First-principles data

Al2 Au1 Pd2 (Cmc2_1) | r²SCAN | PDOS(E_F) of palladium 4d orbitals per eV per atom of Pd 0.20 | PDOS(E_F) of gold 5d orbitals per eV per atom of Au 0.092 | PDOS(E_F) of aluminum 3p orbitals per eV per atom of Al 0.36
Rh3 Ru3 V2 (Pmmm) | r²SCAN | PDOS(E_F) of vanadium 3d orbitals per eV per atom of V 0.73 | PDOS(E_F) of ruthenium 4d orbitals per eV per atom of Ru 1.06 | PDOS(E_F) of rhodium 4d orbitals per eV per atom of Rh 0.60
Ag2 Bi3 Sr3 (Cmcm) | r2SCAN+rVV10 | PDOS(E_F) of strontium 4d orbitals per eV per atom of Sr 0.21 | PDOS(E_F) of silver 4d orbitals per eV per atom of Ag 0.056 | PDOS(E_F) of bismuth 6s orbitals per eV per atom of Bi 0.022 | PDOS(E_F) of bismuth 6p orbitals per eV per atom of Bi 0.47
Ga1 Ge2 Ru3 Sc3 (P-62m) | r²SCAN | PDOS(E_F) of scandium 3d orbitals per eV per atom of Sc 0.38 | PDOS(E_F) of ruthenium 4d orbitals per eV per atom of Ru 0.46 | PDOS(E_F) of gallium 4s orbitals per eV per atom of Ga 0.017 | PDOS(E_F) of gallium 4p orbitals per eV per atom of Ga 0.19 | PDOS(E_F) of germanium 4s orbitals per eV per atom of Ge 0.006 | PDOS(E_F) of germanium 4p orbitals per eV per atom of Ge 0.34
Fe2 Ni1 Rh9 (P4/mmm) | r²SCAN | PDOS(E_F) of iron 3d orbitals per eV per atom of Fe 0.51 | PDOS(E_F) of nickel 3d orbitals per eV per atom of Ni 1.11 | PDOS(E_F) of rhodium 4d orbitals per eV per atom of Rh 0.94
Fe1 Mn1 Zr2 (P4/mmm) | r²SCAN | PDOS(E_F) of zirconium 4d orbitals per eV per atom of Zr 0.77 | PDOS(E_F) of manganese 3d orbitals per eV per atom of Mn 0.84 | PDOS(E_F) of iron 3d orbitals per eV per atom of Fe 0.68
Bi1 Ca1 Pt1 (Pnma) | r²SCAN | PDOS(E_F) of calcium 3d orbitals per eV per atom of Ca 0.31 | PDOS(E_F) of platinum 5d orbitals per eV per atom of Pt 0.29 | PDOS(E_F) of bismuth 6s orbitals per eV per atom of Bi 0.018 | PDOS(E_F) of bismuth 6p orbitals per eV per atom of Bi 0.49
Ag1 Ba1 Pt1 Sb2 (P4/nmm) | r2SCAN+rVV10 | PDOS(E_F) of barium 5d orbitals per eV per atom of Ba 0.20 | PDOS(E_F) of platinum 5d orbitals per eV per atom of Pt 0.25 | PDOS(E_F) of silver 4d orbitals per eV per atom of Ag 0.062 | PDOS(E_F) of antimony 5s orbitals per eV per atom of Sb 0.025 | PDOS(E_F) of antimony 5p orbitals per eV per atom of Sb 0.38
As1 Np1 S1 (P2_1/m) | r²SCAN | PDOS(E_F) of neptunium 6d orbitals per eV per atom of Np 0.039 | PDOS(E_F) of neptunium 5f orbitals per eV per atom of Np 0.16 | PDOS(E_F) of arsenic 4s orbitals per eV per atom of As 0.016 | PDOS(E_F) of arsenic 4p orbitals per eV per atom of As 0.089 | PDOS(E_F) of sulfur 3p orbitals per eV per atom of S 0.022
Pd2 Pt3 (I4/mmm) | r²SCAN | PDOS(E_F) of palladium 4d orbitals per eV per atom of Pd 1.43 | PDOS(E_F) of platinum 5d orbitals per eV per atom of Pt 1.52
Sc4RhZnGa2 (R-3m) | r²SCAN | PDOS(E_F) of scandium 3d orbitals per eV per atom of Sc 0.60 | PDOS(E_F) of rhodium 4d orbitals per eV per atom of Rh 0.56 | PDOS(E_F) of zinc 3d orbitals per eV per atom of Zn 0.013 | PDOS(E_F) of gallium 4s orbitals per eV per atom of Ga 0.030 | PDOS(E_F) of gallium 4p orbitals per eV per atom of Ga 0.26
Ag1 Ru2 Y4 (R-3m) | r²SCAN | PDOS(E_F) of yttrium 4d orbitals per eV per atom of Y 0.56 | PDOS(E_F) of ruthenium 4d orbitals per eV per atom of Ru 0.26 | PDOS(E_F) of silver 4d orbitals per eV per atom of Ag 0.020
TaNb2Ga (P4/mmm) | r²SCAN | PDOS(E_F) of tantalum 5d orbitals per eV per atom of Ta 0.34 | PDOS(E_F) of niobium 4d orbitals per eV per atom of Nb 0.53 | PDOS(E_F) of gallium 4s orbitals per eV per atom of Ga 0.017 | PDOS(E_F) of gallium 4p orbitals per eV per atom of Ga 0.089
In2 La1 Y1 (Fm-3m) | r²SCAN | PDOS(E_F) of lanthanum 5d orbitals per eV per atom of La 0.56 | PDOS(E_F) of lanthanum 4f orbitals per eV per atom of La 0.092 | PDOS(E_F) of yttrium 4d orbitals per eV per atom of Y 0.61 | PDOS(E_F) of indium 5s orbitals per eV per atom of In 0.050 | PDOS(E_F) of indium 5p orbitals per eV per atom of In 0.22
Ba3 Pd1 Sn3 (C2/m) | r²SCAN | PDOS(E_F) of barium 5d orbitals per eV per atom of Ba 0.25 | PDOS(E_F) of palladium 4d orbitals per eV per atom of Pd 0.14 | PDOS(E_F) of tin 5s orbitals per eV per atom of Sn 0.004 | PDOS(E_F) of tin 5p orbitals per eV per atom of Sn 0.27
FeSb2 (iron diantimonide) (I4/mcm) | r²SCAN | PDOS(E_F) of iron 3d orbitals per eV per atom of Fe 0.65 | PDOS(E_F) of antimony 5s orbitals per eV per atom of Sb 0.034 | PDOS(E_F) of antimony 5p orbitals per eV per atom of Sb 0.27
Na1 Rb1 Tl4 (P6/mmm) | r²SCAN | PDOS(E_F) of thallium 6s orbitals per eV per atom of Tl 0.092 | PDOS(E_F) of thallium 6p orbitals per eV per atom of Tl 0.55
Co2 Ge2 Sc1 (I4/mmm) | r²SCAN | PDOS(E_F) of scandium 3d orbitals per eV per atom of Sc 0.58 | PDOS(E_F) of cobalt 3d orbitals per eV per atom of Co 0.51 | PDOS(E_F) of germanium 4s orbitals per eV per atom of Ge 0.017 | PDOS(E_F) of germanium 4p orbitals per eV per atom of Ge 0.14
Ag1 Mg4 Zn2 (R-3m) | r²SCAN | PDOS(E_F) of silver 4d orbitals per eV per atom of Ag 0.034 | PDOS(E_F) of zinc 3d orbitals per eV per atom of Zn 0.003
Sr3Fe2ScO9 (P-3m1) | r2SCAN+U | PDOS(E_F) of strontium 4d orbitals per eV per atom of Sr 0.004 | PDOS(E_F) of iron 3d orbitals per eV per atom of Fe 0.20 | PDOS(E_F) of scandium 3d orbitals per eV per atom of Sc 0.054 | PDOS(E_F) of oxygen 2p orbitals per eV per atom of O 0.21
Er1 Pd1 Sn1 (P-62m) | r²SCAN | PDOS(E_F) of erbium 5d orbitals per eV per atom of Er 0.39 | PDOS(E_F) of palladium 4d orbitals per eV per atom of Pd 0.13 | PDOS(E_F) of tin 5s orbitals per eV per atom of Sn 0.034 | PDOS(E_F) of tin 5p orbitals per eV per atom of Sn 0.25
ZrTiN (C2/m) | r²SCAN | PDOS(E_F) of zirconium 4d orbitals per eV per atom of Zr 0.79 | PDOS(E_F) of titanium 3d orbitals per eV per atom of Ti 0.99 | PDOS(E_F) of nitrogen 2p orbitals per eV per atom of N 0.076
C6 Mn2 Tb3 (P6_3/m) | r²SCAN | PDOS(E_F) of terbium 5d orbitals per eV per atom of Tb 0.20 | PDOS(E_F) of manganese 3d orbitals per eV per atom of Mn 0.37 | PDOS(E_F) of carbon 2p orbitals per eV per atom of C 0.096
Ag3 Zn8 (C2/m) | r²SCAN | PDOS(E_F) of silver 4d orbitals per eV per atom of Ag 0.033 | PDOS(E_F) of zinc 3d orbitals per eV per atom of Zn 0.004
Au1 Hf1 Sc1 (C2/m) | r²SCAN | PDOS(E_F) of scandium 3d orbitals per eV per atom of Sc 0.85 | PDOS(E_F) of hafnium 5d orbitals per eV per atom of Hf 0.78 | PDOS(E_F) of gold 5d orbitals per eV per atom of Au 0.10
Al3 Ga2 Pt1 Sc3 (P-62m) | r²SCAN | PDOS(E_F) of scandium 3d orbitals per eV per atom of Sc 0.48 | PDOS(E_F) of platinum 5d orbitals per eV per atom of Pt 0.073 | PDOS(E_F) of gallium 4s orbitals per eV per atom of Ga 0.008 | PDOS(E_F) of gallium 4p orbitals per eV per atom of Ga 0.083 | PDOS(E_F) of aluminum 3p orbitals per eV per atom of Al 0.11
Cr3 Fe1 V4 (P4/mmm) | r²SCAN | PDOS(E_F) of vanadium 3d orbitals per eV per atom of V 0.60 | PDOS(E_F) of chromium 3d orbitals per eV per atom of Cr 0.42 | PDOS(E_F) of iron 3d orbitals per eV per atom of Fe 0.39
Fe14 Ga1 Mo1 (Cmmm) | r²SCAN | PDOS(E_F) of molybdenum 4d orbitals per eV per atom of Mo 0.83 | PDOS(E_F) of iron 3d orbitals per eV per atom of Fe 0.44 | PDOS(E_F) of gallium 4s orbitals per eV per atom of Ga 0.021 | PDOS(E_F) of gallium 4p orbitals per eV per atom of Ga 0.20
Ag7 Se1 Te3 (Cm) | r2SCAN+rVV10 | PDOS(E_F) of silver 4d orbitals per eV per atom of Ag 0.14 | PDOS(E_F) of tellurium 5s orbitals per eV per atom of Te 0.007 | PDOS(E_F) of tellurium 5p orbitals per eV per atom of Te 0.87 | PDOS(E_F) of selenium 4p orbitals per eV per atom of Se 0.49
Ru1 Ta2 W2 (I4/mmm) | r²SCAN | PDOS(E_F) of tantalum 5d orbitals per eV per atom of Ta 0.65 | PDOS(E_F) of tungsten 5d orbitals per eV per atom of W 0.35 | PDOS(E_F) of ruthenium 4d orbitals per eV per atom of Ru 0.99
Y2CoRhGa4 (Amm2) | r²SCAN | PDOS(E_F) of yttrium 4d orbitals per eV per atom of Y 0.74 | PDOS(E_F) of cobalt 3d orbitals per eV per atom of Co 1.24 | PDOS(E_F) of rhodium 4d orbitals per eV per atom of Rh 0.44 | PDOS(E_F) of gallium 4s orbitals per eV per atom of Ga 0.044 | PDOS(E_F) of gallium 4p orbitals per eV per atom of Ga 0.38
Ir1 S6 Ta2 (C2/m) | r2SCAN+rVV10 | PDOS(E_F) of iridium 5d orbitals per eV per atom of Ir 0.74 | PDOS(E_F) of tantalum 5d orbitals per eV per atom of Ta 0.22 | PDOS(E_F) of sulfur 3p orbitals per eV per atom of S 0.14